Calculated properties

Crystal & Space group & Case & Functional & Calculated smallest direct gap [eV] \\
\hline
MgSSeZn & No. 25 & +1% uniaxial strain along [001] & r2SCANh & 3.123 \\
CdGeI4 & Pm & -2.25% uniaxial strain along [010], other dimensions held & HSE06@PBE & 2.913 \\
Sb2Se5 & No. 14 & - & DFT (r2SCAN) & 1.353 \\
AgGaO4Sr2 & No. 123 & on the lattice of Sr2AgInO4 & MS2 & 1.026 \\
AlAs4Ga5P2 & No. 146 & - & HSE06@PBE & 1.609 \\
AlGa2InS6 & No. 8 & +0.75% uniaxial strain along [010] & PBEsol+D3(BJ) & 1.459 \\
N5Ta3 & No. 63 & -3% biaxial strain in the (001) plane, other dimensions held & RPBE & 1.479 \\
AlBN2 & No. 187 & - & DFT (LDA) & 2.142 \\